When a Ga atom (bonded to 4 O; 3.41 Å from the defect) at an O vacancy holding two H (charge 0; as two H on metals; the missing O was bonded to 3 In and 1 Ga; nearest metals Ga at 1.9 Å, In at 2.3 Å, In at 2.4 Å, In at 2.8 Å and In at 3.6 Å) in low-density non-crystalline InGaZnO4 (mass density 5.53 g/cm³) is calculated with HSE06 on r2SCAN geometries (remark: such values missed their lab check; a learned potential made the glass; includes a lasting rearrangement of the glass), the ⁷¹Ga NMR quadrupolar coupling parameter C_Q is -12.3 MHz.